Relaxed structures from a DFT study of H on As's site in InAl3As4 (P-43m)

They can include metastable forms and reference structures, such as a clean host or a free molecule. Learned potentials proposed many of the starting structures, and made any amorphous part.

A periodic cell (Al18As23HIn6, charge +2), relaxed in r2SCAN:
48
Lattice="-5.7807 -5.7807 5.7807 -5.7807 5.7807 5.7807 -5.7807 0 -11.5614" pbc="T T T"
As -7.299 -1.492 -9.988
As -7.327 1.476 -7.264
Al -8.348 -2.587 -6.126
In -5.764 0.038 -5.757
Al -8.688 2.885 -5.773
In -11.605 0.015 -5.733
As -7.27 -1.536 -4.26
As -10.035 1.484 -4.284
H -11.039 -4.157 -4.137
Al -11.684 -3.002 -2.987
Al -8.688 -0.028 -2.893
Al -2.875 -0.034 -2.857
Al -5.752 2.833 -2.87
Al -11.511 2.874 -2.929
As -10.073 -1.642 -1.628
As -7.272 -4.264 -1.514
As -4.286 -1.516 -1.494
As -12.996 1.457 -1.545
As -7.291 1.467 -1.507
As -10.075 4.236 -1.453
As -15.846 -1.402 -1.387
In -11.478 -0.064 -0.054
Al -8.695 -2.911 -0.01
In -5.783 -0.003 0.025
Al -8.629 2.848 0.037
In -0.1 0.091 0.101
As -10.018 -4.298 1.527
As -12.992 -1.564 1.456
As -7.302 -1.525 1.489
As -10.028 1.444 1.486
As -4.307 1.54 1.537
As -7.271 4.283 1.522
Al -5.809 -2.917 2.863
Al -8.651 -0.026 2.906
Al -2.949 0.018 2.905
Al -11.502 2.841 2.861
Al -5.788 2.936 2.958
Al -14.105 -0.352 3.201
As -7.31 -4.237 4.303
As -10.077 -1.504 4.27
As -4.357 -1.493 4.275
As -7.288 1.506 4.294
Al -8.728 -2.867 5.79
In -11.532 -0.005 5.809
Al -8.662 2.902 5.779
As -7.341 -1.505 7.289
As -10.044 1.522 7.295
Al -8.7 0.005 8.678

A periodic cell (Al18As23HIn6), relaxed in r2SCAN:
48
Lattice="-5.7807 -5.7807 5.7807 -5.7807 5.7807 5.7807 -5.7807 0 -11.5614" pbc="T T T"
Al -8.774 -0.096 -8.553
As -7.414 1.492 -7.254
As -10.089 -1.675 -7.096
In -5.774 0.036 -5.847
Al -8.757 2.952 -5.787
Al -8.471 -3.045 -5.696
In -11.608 -5.247 -5.217
As -7.226 -1.496 -4.283
As -10.08 1.504 -4.28
Al -11.753 -3.141 -3.12
Al -8.697 -0.035 -2.929
Al -5.789 2.868 -2.902
Al -11.551 2.957 -2.935
Al -2.889 0.009 -2.847
As -10.091 -1.704 -1.72
As -10.001 4.434 -1.666
As -12.981 1.483 -1.561
As -7.242 -4.235 -1.522
As -4.285 -1.478 -1.469
As -7.317 1.487 -1.522
As -15.991 -1.249 -1.238
In -11.479 -0.102 -0.143
Al -8.67 2.964 -0.071
Al -8.693 -2.897 -0.041
In -5.807 0.04 0.056
H -14.541 1.376 1.333
As -12.998 -1.534 1.421
As -10.058 1.507 1.411
As -10.049 -4.285 1.497
As -7.317 -1.514 1.511
As -1.553 -1.449 1.545
As -7.306 4.296 1.52
As -4.337 1.534 1.633
Al -14.245 0.117 2.702
Al -8.688 0.027 2.873
Al -11.504 2.908 2.879
Al -5.849 -2.92 2.958
Al -5.811 3.008 3.035
As -10.105 -1.488 4.259
As -7.312 1.506 4.316
As -7.337 -4.278 4.361
Al -8.768 -2.88 5.798
In -11.568 0.009 5.801
In -5.84 -0.038 5.838
Al -8.679 2.92 5.816
As -7.422 -1.489 7.319
As -10.091 1.539 7.317
Al -8.76 0.013 8.753

A periodic cell (Al18As23HIn6, charge -2), relaxed in r2SCAN with forces of up to 0.19 eV/Å left:
48
Lattice="-5.7807 -5.7807 5.7807 -5.7807 5.7807 5.7807 -5.7807 0 -11.5614" pbc="T T T"
As -7.101 -1.268 -10.176
As -7.414 1.499 -7.222
Al -8.878 -3.078 -5.989
In -5.87 -0.05 -5.783
Al -8.772 2.954 -5.802
In -11.021 -4.643 -5.232
As -7.434 -1.641 -4.363
As -10.087 1.514 -4.286
Al -11.799 -3.094 -3.08
Al -11.598 2.96 -2.972
Al -5.831 -2.887 -2.923
Al -8.738 -0.073 -2.946
Al -5.782 2.842 -2.915
Al -2.841 0.028 -2.837
As -10.165 -1.655 -1.664
As -13.021 1.512 -1.609
As -7.273 -4.285 -1.48
As -4.287 -1.5 -1.516
As -7.332 1.461 -1.537
As -10.068 4.225 -1.459
As -15.97 -1.265 -1.291
Al -8.748 -2.903 -0.056
In -11.579 -0.056 -0.101
In -5.778 0.032 0.01
Al -8.673 2.864 0.025
As -7.364 -1.478 1.447
As -10.067 -4.33 1.492
As -13.026 -1.569 1.481
As -10.105 1.475 1.477
As -4.291 1.578 1.512
As -7.273 4.28 1.527
H -15.272 0.7 2.007
Al -2.873 0.002 2.817
Al -5.88 -2.858 2.875
Al -8.698 0.03 2.887
Al -14.34 -0.154 2.992
Al -5.731 3.001 3.002
As -10.101 -1.49 4.245
As -4.327 -1.436 4.162
As -7.307 1.551 4.277
As -7.224 -4.282 4.357
Al -8.691 -2.867 5.72
In -11.524 0.03 5.825
In -5.812 -0.003 5.768
Al -8.589 3.008 5.839
As -7.412 -1.437 7.263
As -10.054 1.59 7.304
Al -8.753 0.008 8.717

A periodic cell (Al18As23HIn6, charge -4), relaxed in r2SCAN:
48
Lattice="-5.7807 -5.7807 5.7807 -5.7807 5.7807 5.7807 -5.7807 0 -11.5614" pbc="T T T"
Al -8.651 -0.081 -8.645
As -9.984 -1.638 -7.253
As -7.277 1.508 -7.334
In -11.547 -0.15 -5.784
In -5.867 -0.093 -5.839
Al -8.684 2.869 -5.815
In -11.213 -5.306 -5.464
Al -8.952 -3.393 -5.384
H -10.212 -2.717 -4.422
As -12.972 4.339 -4.35
As -7.333 -1.609 -4.296
As -10.075 1.451 -4.293
As -13.025 -1.64 -4.231
Al -11.16 -3.398 -3.159
Al -5.862 2.912 -2.964
Al -5.804 -2.892 -2.873
Al -14.411 -0.089 -2.877
Al -8.694 -0.086 -2.902
Al -2.896 0.022 -2.905
Al -11.593 2.868 -2.894
As -10.033 4.341 -1.621
As -7.303 -4.291 -1.505
As -10.09 -1.606 -1.542
As -4.254 -1.52 -1.504
As -13.111 1.502 -1.487
As -7.315 1.482 -1.529
In -11.621 -0.091 -0.068
Al -8.738 2.909 -0.068
Al -8.673 -2.89 -0.012
In -5.784 0.004 -0.011
As -10.112 -4.308 1.461
As -7.288 -1.504 1.511
As -13.202 -1.432 1.531
As -10.104 1.483 1.465
As -4.274 1.484 1.512
As -7.308 4.242 1.489
Al -14.785 0.538 2.586
Al -5.775 -2.906 2.917
Al -8.697 0.012 2.876
Al -5.767 2.893 2.926
As -10.087 -1.529 4.249
As -7.27 -4.329 4.281
As -7.275 1.457 4.291
As -4.355 4.324 4.346
Al -8.646 -2.907 5.758
In -11.575 0.003 5.769
Al -8.615 2.898 5.817
As -10.033 1.474 7.287

A periodic cell (Al18As23HIn6, charge -3, atomic moments summing to 0.4 μB), relaxed in r2SCAN:
48
Lattice="-5.7807 -5.7807 5.7807 -5.7807 5.7807 5.7807 -5.7807 0 -11.5614" pbc="T T T"
Al -8.68 -0.104 -8.634
As -7.293 1.5 -7.353
As -10.007 -1.653 -7.218
As -10.155 4.367 -7.148
In -5.819 -0.065 -5.869
Al -8.69 2.864 -5.823
Al -8.862 -3.3 -5.382
In -11.295 -5.327 -5.279
H -10.176 -2.774 -4.376
As -7.287 -1.572 -4.311
As -10.075 1.453 -4.29
As -13.017 4.295 -4.316
Al -11.41 -3.187 -3.225
Al -5.781 -2.89 -2.891
Al -8.682 -0.083 -2.918
Al -2.87 0.008 -2.876
Al -11.595 2.864 -2.886
Al -5.824 2.876 -2.95
Al -14.464 -0.048 -2.832
As -10.013 4.357 -1.666
As -7.307 -4.297 -1.558
As -10.087 -1.635 -1.59
As -4.255 -1.523 -1.495
As -13.105 1.502 -1.458
As -7.304 1.468 -1.527
In -11.577 -0.1 -0.092
Al -8.718 2.922 -0.084
Al -8.676 -2.918 -0.037
In -5.783 -0.003 0.01
As -10.086 1.484 1.442
As -10.077 -4.324 1.472
As -13.118 -1.499 1.483
As -7.296 -1.531 1.5
As -4.283 1.49 1.542
As -7.303 4.248 1.489
Al -14.608 0.382 2.456
Al -5.793 -2.92 2.933
Al -8.692 0.001 2.858
Al -5.772 2.921 2.952
As -10.086 -1.531 4.244
As -7.251 -4.339 4.337
As -7.286 1.462 4.28
Al -8.675 -2.912 5.761
In -5.776 -0.115 5.769
In -11.589 -0.002 5.751
Al -8.637 2.878 5.814
As -7.32 -1.556 7.308
As -10.065 1.475 7.288

A periodic cell (Al18As23HIn6, charge +1, atomic moments summing to 0.4 μB), relaxed in r2SCAN with forces of up to 0.10 eV/Å left:
48
Lattice="-5.7807 -5.7807 5.7807 -5.7807 5.7807 5.7807 -5.7807 0 -11.5614" pbc="T T T"
As -7.247 -1.429 -10.038
As -7.38 1.467 -7.214
Al -8.659 -2.942 -5.902
Al -8.746 2.912 -5.763
In -5.814 -0.003 -5.731
In -11.447 -5.429 -5.495
H -9.648 -4.068 -5.175
As -7.336 -1.58 -4.302
As -10.066 1.487 -4.27
Al -11.792 -2.935 -2.882
Al -8.691 -0.047 -2.916
Al -5.77 2.844 -2.878
Al -11.558 2.89 -2.932
Al -2.857 -0.019 -2.836
As -10.092 -1.629 -1.608
As -13.021 1.487 -1.57
As -7.284 -4.257 -1.505
As -4.292 -1.506 -1.495
As -7.308 1.469 -1.514
As -10.097 4.246 -1.461
As -15.893 -1.355 -1.363
In -11.525 -0.021 -0.076
Al -8.718 -2.914 0.003
In -5.779 0.019 0.03
Al -8.648 2.859 0.027
As -10.041 -4.314 1.531
As -13.011 -1.546 1.453
As -7.318 -1.511 1.479
As -10.058 1.468 1.489
As -7.278 4.287 1.517
As -4.297 1.544 1.557
Al -5.823 -2.885 2.88
Al -8.67 -0.01 2.895
Al -2.936 -0.017 2.908
Al -11.548 2.882 2.857
Al -5.785 2.961 2.971
Al -14.147 -0.319 3.181
As -7.267 -4.253 4.329
As -10.082 -1.504 4.267
As -4.319 -1.52 4.269
As -7.294 1.512 4.286
Al -8.721 -2.889 5.774
In -11.53 0.007 5.81
In -5.796 0 5.783
Al -8.64 2.934 5.781
As -7.355 -1.484 7.26
As -10.049 1.551 7.29
Al -8.711 0.008 8.688

A periodic cell (Al18As23HIn6, charge +1, atomic moments summing to 0.4 μB), relaxed in r2SCAN:
48
Lattice="-5.7807 -5.7807 5.7807 -5.7807 5.7807 5.7807 -5.7807 0 -11.5614" pbc="T T T"
As -7.214 -1.42 -10.053
As -7.349 1.459 -7.222
Al -8.541 -2.853 -5.972
In -5.778 -0.009 -5.753
Al -8.706 2.874 -5.774
In -11.344 -5.542 -5.567
As -7.313 -1.573 -4.286
As -10.057 1.486 -4.272
H -11.102 -4.036 -3.966
Al -11.754 -2.929 -2.895
Al -8.691 -0.04 -2.905
Al -5.753 2.832 -2.878
Al -11.548 2.894 -2.93
Al -2.834 -0.028 -2.834
As -10.077 -1.617 -1.596
As -13.012 1.454 -1.57
As -7.287 -4.281 -1.534
As -4.275 -1.52 -1.504
As -7.29 1.46 -1.514
As -10.071 4.258 -1.498
As -15.844 -1.441 -1.432
In -11.503 -0.045 -0.059
Al -8.698 -2.926 -0.014
In -5.774 -0.013 0.02
Al -8.634 2.872 0.003
As -12.989 -1.58 1.442
As -10.015 -4.324 1.531
As -7.309 -1.53 1.484
As -10.04 1.473 1.475
As -4.287 1.511 1.537
As -7.263 4.28 1.507
Al -5.82 -2.913 2.881
Al -8.664 -0.017 2.888
Al -2.906 -0.019 2.904
Al -11.531 2.86 2.863
Al -5.783 2.917 2.937
Al -14.232 -0.236 3.009
As -10.059 -1.522 4.265
As -4.323 -1.531 4.275
As -7.287 1.499 4.283
As -7.231 -4.286 4.357
Al -8.696 -2.899 5.781
In -11.529 -0.004 5.782
In -5.799 -0.004 5.8
Al -8.622 2.934 5.782
As -7.354 -1.481 7.272
As -10.048 1.546 7.278
Al -8.715 0.002 8.659

A periodic cell (Al18As23HIn6, charge -1, atomic moments summing to 0.4 μB), relaxed in r2SCAN with forces of up to 0.15 eV/Å left:
48
Lattice="-5.7807 -5.7807 5.7807 -5.7807 5.7807 5.7807 -5.7807 0 -11.5614" pbc="T T T"
As -7.189 -1.365 -10.105
As -7.401 1.464 -7.246
Al -8.841 -3.157 -5.807
In -5.857 -0.083 -5.806
Al -8.746 2.909 -5.769
In -11.314 -5.015 -5.288
As -7.393 -1.662 -4.331
As -4.289 1.403 -4.29
As -10.09 1.468 -4.267
Al -11.739 -3.14 -3.092
Al -8.718 -0.103 -2.932
Al -2.866 -0.037 -2.856
Al -5.767 2.792 -2.901
Al -11.581 2.921 -2.927
Al -14.502 -0.022 -2.829
As -10.127 -1.717 -1.674
As -10.028 4.308 -1.567
As -7.23 -4.312 -1.46
As -4.294 -1.528 -1.501
As -7.322 1.426 -1.53
As -13.035 1.474 -1.535
As -15.945 -1.297 -1.271
In -11.541 -0.118 -0.102
Al -8.723 -2.96 -0.044
In -5.794 -0.005 0.033
Al -8.671 2.88 -0.036
As -10.08 1.464 1.441
As -12.986 -1.618 1.476
As -7.353 -1.532 1.469
As -7.277 4.247 1.515
As -4.314 1.531 1.562
H -14.755 0.957 1.687
Al -5.866 -2.912 2.891
Al -2.93 -0.062 2.896
Al -14.26 -0.05 2.856
Al -8.694 -0.002 2.874
Al -11.579 2.851 2.871
Al -5.772 2.971 3.018
As -10.094 -1.527 4.247
As -7.291 -4.309 4.322
As -4.33 -1.564 4.276
As -7.307 1.496 4.294
Al -8.724 -2.909 5.749
In -11.512 -0.018 5.83
In -5.819 -0.047 5.793
Al -8.623 2.944 5.817
As -7.393 -1.512 7.282
As -10.042 1.536 7.317

A periodic cell (Al18As23HIn6, charge -1, atomic moments summing to 0.4 μB), relaxed in r2SCAN with forces of up to 0.26 eV/Å left:
48
Lattice="-5.7807 -5.7807 5.7807 -5.7807 5.7807 5.7807 -5.7807 0 -11.5614" pbc="T T T"
As -7.181 -1.335 -10.116
As -7.398 1.486 -7.26
Al -8.846 -3.084 -5.868
In -5.858 -0.061 -5.814
Al -8.748 2.93 -5.785
In -11.286 -4.972 -5.283
As -7.402 -1.636 -4.346
As -4.286 1.424 -4.303
As -10.089 1.487 -4.281
Al -11.749 -3.101 -3.107
Al -8.722 -0.081 -2.94
Al -2.865 -0.018 -2.868
Al -5.764 2.807 -2.914
Al -11.584 2.936 -2.942
As -10.138 -1.689 -1.684
As -13.044 1.495 -1.554
As -10.041 4.299 -1.554
As -7.245 -4.3 -1.484
As -4.3 -1.511 -1.517
As -7.323 1.447 -1.54
As -15.946 -1.273 -1.286
Al -8.729 -2.94 -0.063
In -11.553 -0.093 -0.109
In -5.793 0.014 0.018
Al -8.673 2.889 -0.034
As -7.359 -1.513 1.448
As -10.086 1.479 1.435
As -12.984 -1.609 1.465
As -4.315 1.558 1.541
As -7.276 4.267 1.504
H -14.882 0.857 1.737
Al -5.875 -2.893 2.868
Al -14.277 -0.081 2.87
Al -8.697 0.013 2.86
Al -2.928 -0.028 2.872
Al -11.59 2.868 2.855
Al -5.77 2.994 3.006
As -10.096 -1.506 4.233
As -4.348 -1.518 4.235
As -7.284 -4.292 4.312
As -7.312 1.52 4.276
Al -8.723 -2.887 5.729
In -11.519 0.006 5.811
In -5.825 -0.016 5.778
Al -8.62 2.971 5.802
As -7.4 -1.481 7.262
As -10.046 1.561 7.295
Al -8.732 0.002 8.713

A periodic cell (Al18As23HIn6, charge -2), relaxed in r2SCAN:
48
Lattice="-5.7807 -5.7807 5.7807 -5.7807 5.7807 5.7807 -5.7807 0 -11.5614" pbc="T T T"
As -7.195 -1.376 -10.107
Al -8.71 -0.112 -8.61
As -10.032 -1.698 -7.184
As -7.407 1.478 -7.245
In -5.834 -0.085 -5.856
Al -8.743 2.957 -5.791
Al -8.742 -3.407 -5.564
In -11.366 -5.094 -5.386
As -13.088 -1.585 -4.252
As -7.341 -1.623 -4.335
As -10.083 1.484 -4.309
Al -11.577 -3.292 -3.058
Al -8.693 -0.066 -2.96
H -10.187 -4.427 -2.86
Al -14.455 -0.036 -2.884
Al -2.888 0.016 -2.934
Al -11.558 2.928 -2.931
As -10.103 -1.645 -1.672
As -13.021 1.481 -1.563
As -7.302 1.47 -1.568
As -9.996 4.356 -1.639
As -7.24 -4.259 -1.519
As -4.245 -1.496 -1.526
As -15.951 -1.312 -1.363
Al -8.69 -2.898 -0.071
In -11.548 -0.101 -0.117
Al -8.687 2.911 -0.094
In -5.776 0.02 -0.015
As -10.1 -4.3 1.433
As -10.072 1.492 1.416
As -7.305 -1.502 1.463
As -13.122 -1.436 1.49
As -7.287 4.262 1.468
As -4.288 1.499 1.552
Al -14.533 0.375 2.657
Al -11.606 -2.88 2.813
Al -8.678 0.022 2.85
Al -5.809 -2.905 2.883
Al -11.544 2.9 2.867
Al -5.768 2.964 2.956
As -7.305 -4.294 4.25
As -10.076 -1.517 4.226
As -7.265 1.483 4.28
Al -8.689 -2.907 5.747
In -5.784 -0.105 5.78
In -11.541 0.003 5.759
Al -8.596 2.942 5.791
As -10.027 1.524 7.256

A periodic cell (Al18As23HIn6, charge -2), relaxed in r2SCAN with forces of up to 0.18 eV/Å left:
48
Lattice="-5.7807 -5.7807 5.7807 -5.7807 5.7807 5.7807 -5.7807 0 -11.5614" pbc="T T T"
As -7.076 -1.271 -10.201
As -7.402 1.49 -7.237
Al -8.842 -3.064 -5.994
In -5.847 -0.045 -5.788
Al -8.774 2.942 -5.824
In -10.988 -4.582 -5.211
As -7.414 -1.64 -4.374
As -10.076 1.501 -4.296
Al -11.796 -3.077 -3.073
Al -8.725 -0.08 -2.953
Al -11.595 2.947 -2.991
Al -5.82 -2.893 -2.931
Al -5.78 2.836 -2.924
Al -2.823 0.013 -2.839
As -10.158 -1.657 -1.67
As -13.02 1.502 -1.624
As -7.279 -4.298 -1.508
As -4.275 -1.514 -1.521
As -7.317 1.446 -1.542
As -10.072 4.203 -1.461
As -15.978 -1.268 -1.294
Al -8.737 -2.911 -0.067
In -11.566 -0.05 -0.11
In -5.76 0.022 0.007
Al -8.662 2.85 0.016
As -7.352 -1.489 1.439
As -10.047 -4.331 1.493
As -13.02 -1.575 1.455
As -10.092 1.468 1.474
As -4.277 1.569 1.509
As -7.264 4.268 1.513
H -15.344 0.636 2.066
Al -2.854 -0.015 2.796
Al -5.869 -2.874 2.863
Al -8.688 0.016 2.881
Al -14.348 -0.185 2.976
Al -5.719 2.993 2.993
As -4.31 -1.448 4.149
As -10.096 -1.5 4.234
As -7.293 1.536 4.266
As -7.202 -4.296 4.356
Al -8.682 -2.881 5.708
In -11.526 0.025 5.806
In -5.797 -0.016 5.757
Al -8.567 3.001 5.83
As -7.408 -1.441 7.255
As -10.047 1.583 7.279
Al -8.763 -0.001 8.705

A periodic cell (Al18As23HIn6, charge +2), relaxed in r2SCAN:
48
Lattice="-5.7807 -5.7807 5.7807 -5.7807 5.7807 5.7807 -5.7807 0 -11.5614" pbc="T T T"
As -7.336 -1.513 -9.958
Al -8.752 -0.031 -8.584
As -7.365 1.466 -7.191
As -10.05 -1.625 -7.135
In -11.554 0.005 -5.77
In -5.742 -0.02 -5.781
Al -8.544 -3.022 -5.668
Al -8.714 2.899 -5.701
H -9.096 -4.391 -4.411
As -7.255 -1.513 -4.249
As -10.089 1.507 -4.242
Al -8.652 0.026 -2.917
Al -2.903 0.018 -2.892
Al -11.532 2.925 -2.859
Al -11.954 -2.56 -2.534
As -9.993 -1.563 -1.562
As -10.008 4.418 -1.631
As -7.256 -4.226 -1.528
As -15.807 -1.488 -1.49
As -4.246 -1.479 -1.481
As -13.018 1.49 -1.497
As -7.286 1.517 -1.514
Al -8.652 2.966 -0.061
Al -8.654 -2.922 0.026
In -11.475 -0.009 -0.027
In -5.804 -0.003 -0.002
As -10.069 -4.268 1.51
As -13.015 -1.488 1.46
As -7.296 -1.498 1.517
As -10.021 1.55 1.461
As -7.292 4.31 1.504
As -4.318 1.474 1.56
Al -14.312 0.124 2.747
Al -11.558 -2.878 2.904
Al -5.788 -2.861 2.915
Al -8.666 0.028 2.883
Al -11.497 2.917 2.9
Al -5.818 2.9 2.897
As -7.332 -4.205 4.296
As -10.052 -1.491 4.275
As -7.288 1.51 4.306
In -6.067 5.552 5.574
Al -8.754 -2.896 5.837
In -11.571 -0.005 5.759
Al -8.691 2.884 5.801
As -7.367 -1.442 7.279
As -10.115 1.536 7.288
Al -8.719 0.09 8.676

A periodic cell (Al18As23HIn6, charge -2), relaxed in r2SCAN:
48
Lattice="-5.7807 -5.7807 5.7807 -5.7807 5.7807 5.7807 -5.7807 0 -11.5614" pbc="T T T"
Al -8.702 -0.119 -8.611
As -7.298 1.503 -7.374
As -10.021 -1.666 -7.175
As -10.173 4.403 -7.096
In -5.766 -0.025 -5.898
Al -8.695 2.858 -5.834
Al -8.743 -3.18 -5.361
In -11.39 -5.419 -5.12
H -10.18 -2.862 -4.378
As -7.225 -1.502 -4.305
As -10.078 1.458 -4.29
Al -11.554 -3.056 -3.267
Al -8.673 -0.063 -2.923
Al -5.786 2.843 -2.937
Al -11.597 2.86 -2.878
Al -14.515 -0.006 -2.803
Al -2.837 -0.001 -2.842
As -9.994 4.37 -1.709
As -7.329 -4.307 -1.626
As -10.082 -1.658 -1.641
As -4.258 -1.521 -1.488
As -7.296 1.469 -1.519
As -13.103 1.507 -1.435
Al -8.672 -2.935 -0.061
In -11.547 -0.112 -0.122
Al -8.702 2.938 -0.093
In -5.782 -0.004 0.028
As -13.04 -1.572 1.432
As -10.077 1.485 1.415
As -10.03 -4.332 1.483
As -7.298 -1.55 1.494
As -7.3 4.256 1.492
As -4.289 1.493 1.571
Al -14.493 0.251 2.343
Al -8.688 -0.004 2.839
Al -11.54 2.895 2.872
Al -5.806 -2.93 2.953
Al -5.779 2.946 2.968
As -10.083 -1.529 4.238
As -7.297 1.47 4.268
As -7.22 -4.348 4.41
In -11.617 -0.009 5.723
Al -8.698 -2.907 5.774
In -5.789 -0.083 5.763
Al -8.672 2.852 5.804
As -7.392 -1.472 7.288
As -10.111 1.474 7.282
As -7.304 4.234 7.286

A periodic cell (Al18As23HIn6, charge -1, atomic moments summing to 0.4 μB), relaxed in r2SCAN with forces of up to 0.36 eV/Å left:
48
Lattice="-5.7807 -5.7807 5.7807 -5.7807 5.7807 5.7807 -5.7807 0 -11.5614" pbc="T T T"
As -7.136 -1.281 -10.124
As -7.38 1.514 -7.259
Al -8.864 -3.003 -5.922
In -5.861 -0.04 -5.794
Al -8.74 2.955 -5.784
In -11.181 -4.903 -5.292
As -7.421 -1.616 -4.341
As -10.084 1.518 -4.279
Al -11.749 -3.036 -3.097
Al -5.826 -2.899 -2.917
Al -8.725 -0.05 -2.931
Al -2.862 0.011 -2.858
Al -5.769 2.835 -2.906
Al -11.585 2.957 -2.935
As -10.147 -1.642 -1.666
As -13.058 1.522 -1.558
As -7.275 -4.292 -1.488
As -4.303 -1.49 -1.516
As -7.321 1.469 -1.528
As -10.059 4.246 -1.467
As -15.936 -1.254 -1.292
Al -8.741 -2.914 -0.059
In -11.572 -0.054 -0.089
In -5.789 0.033 0.023
Al -8.666 2.872 0.018
As -7.366 -1.489 1.449
As -10.07 -4.33 1.487
As -12.999 -1.577 1.484
As -10.093 1.482 1.471
As -4.306 1.584 1.537
As -7.272 4.293 1.515
H -15.185 0.668 1.933
Al -5.883 -2.87 2.862
Al -8.696 0.025 2.883
Al -2.902 0.011 2.855
Al -14.33 -0.147 2.958
Al -5.761 3.019 3.004
As -10.097 -1.489 4.245
As -4.357 -1.458 4.198
As -7.264 -4.278 4.324
As -7.309 1.554 4.277
Al -8.711 -2.871 5.726
In -11.521 0.036 5.813
In -5.82 0.023 5.776
Al -8.602 3.015 5.807
As -7.4 -1.444 7.251
As -10.043 1.597 7.291
Al -8.736 0.027 8.705

A periodic cell (Al18As23HIn6, charge -1, atomic moments summing to 0.4 μB), relaxed in r2SCAN with forces of up to 0.30 eV/Å left:
48
Lattice="-5.7807 -5.7807 5.7807 -5.7807 5.7807 5.7807 -5.7807 0 -11.5614" pbc="T T T"
As -7.25 -1.43 -10.062
As -7.369 1.474 -7.245
Al -8.546 -2.884 -5.949
In -5.768 0.011 -5.779
Al -8.716 2.926 -5.8
H -9.31 -4.013 -5.151
In -11.228 -5.225 -4.951
As -7.284 -1.522 -4.313
As -10.052 1.494 -4.298
Al -11.727 -3.103 -3.063
Al -8.703 -0.051 -2.922
Al -11.56 2.897 -2.947
Al -5.792 2.856 -2.895
Al -2.831 0.008 -2.792
As -10.119 -1.666 -1.664
As -7.378 -4.323 -1.598
As -12.991 1.47 -1.621
As -4.303 -1.519 -1.491
As -7.307 1.455 -1.502
As -10.074 4.217 -1.471
As -15.943 -1.285 -1.256
Al -8.704 -2.919 -0.051
In -11.558 -0.085 -0.097
Al -8.665 2.857 0.028
In -5.776 0.011 0.058
As -10.02 -4.298 1.534
As -13.047 -1.546 1.474
As -7.322 -1.536 1.493
As -10.085 1.445 1.476
As -7.291 4.279 1.534
As -4.301 1.56 1.58
Al -14.584 -0.104 2.779
Al -5.854 -2.942 2.93
Al -8.688 -0.016 2.892
Al -2.934 -0.04 2.906
Al -11.587 2.86 2.869
Al -5.771 3.002 3.027
As -10.087 -1.522 4.271
As -4.328 -1.529 4.273
As -7.303 1.505 4.296
As -7.179 -4.348 4.462
In -11.608 0.004 5.75
Al -8.691 -2.904 5.768
In -5.816 -0.023 5.812
Al -8.654 2.926 5.813
As -7.384 -1.489 7.298
As -10.1 1.518 7.278
Al -8.759 -0.008 8.714

A periodic cell (Al36As47HIn12, charge -1, atomic moments summing to 0.4 μB), relaxed in r2SCAN:
96
Lattice="5.7807 11.5614 5.7807 5.7807 5.7807 -11.5614 -5.7807 11.5614 -5.7807" pbc="T T T"
Al -0.015 14.53 -14.497
Al 2.878 23.046 -14.461
As 1.553 15.909 -13.149
As 4.248 24.617 -13.077
Al 2.889 14.477 -11.602
In 0.012 17.336 -11.594
Al 2.873 20.206 -11.592
In 5.777 23.145 -11.558
In 6.039 6.543 -11.097
As 4.237 10.056 -10.09
As 1.505 13.088 -10.075
As -1.488 15.822 -10.075
As 4.278 15.819 -10.051
As 1.507 18.831 -10.055
As 4.25 21.617 -10.086
As 7.28 24.658 -10.056
As 7.317 18.853 -10.011
Al 5.662 8.432 -8.879
Al 2.883 11.562 -8.696
Al 5.794 14.433 -8.666
Al 0.006 14.454 -8.664
Al 2.886 17.322 -8.663
Al 0.006 20.215 -8.664
Al 5.751 20.235 -8.683
Al 2.885 23.127 -8.683
Al 8.646 23.127 -8.684
Al 8.711 17.347 -8.618
As 7.231 9.877 -7.435
As 4.209 7.247 -7.275
As 1.521 10.042 -7.31
As -1.485 13.037 -7.304
As 4.279 13.046 -7.295
As 1.498 15.836 -7.252
As 7.291 15.833 -7.278
As 4.25 18.849 -7.285
As 1.5 21.62 -7.283
As 7.229 21.645 -7.3
As 4.266 24.669 -7.324
As 10.083 18.858 -7.242
In 5.822 11.483 -5.864
Al -2.92 8.732 -5.786
Al 2.883 8.663 -5.776
In 0.022 11.537 -5.796
Al 2.899 14.432 -5.773
Al 8.735 14.507 -5.759
In 5.78 17.349 -5.783
Al 2.858 20.218 -5.762
Al 8.636 20.248 -5.831
In 5.734 23.155 -5.78
Al -3.032 14.164 -5.736
In -0.047 17.303 -5.718
As 10.172 15.993 -4.364
As 1.535 7.246 -4.27
As -1.403 9.973 -4.279
As 4.297 10.046 -4.288
As 1.514 13.048 -4.269
As 7.296 13.052 -4.326
As -1.593 15.706 -4.301
As 4.27 15.838 -4.277
As 7.292 18.847 -4.279
As 4.243 21.618 -4.272
As 1.458 18.875 -4.212
H -3.085 12.665 -4.144
Al -0.023 2.902 -2.876
Al 2.905 5.734 -2.88
Al 0.051 8.61 -2.867
Al 2.902 11.536 -2.888
Al -2.685 11.577 -2.945
Al 0.002 14.444 -2.886
Al 5.772 14.418 -2.914
Al 2.884 17.35 -2.885
Al 8.664 17.281 -2.909
Al 5.775 20.229 -2.909
Al 0.021 20.33 -2.752
Al 2.856 23.088 -2.833
As 1.537 4.223 -1.489
As -1.509 7.267 -1.507
As 4.281 7.263 -1.495
As 1.534 10.029 -1.481
As 4.266 13.058 -1.505
As 1.499 15.844 -1.504
As 7.249 15.813 -1.514
As 4.247 18.883 -1.513
As -1.431 13.057 -1.448
As 1.408 21.842 -1.272
In 0.015 5.745 -0.018
Al 2.92 8.649 0.034
In 5.786 11.57 0.02
Al 8.653 14.441 -0.001
Al 2.883 14.453 0.003
In 5.762 17.361 -0.017
In 0.055 11.541 0.052
As 1.512 7.255 1.513
As 4.294 10.059 1.538
As 7.289 13.069 1.532
As 4.266 15.85 1.494
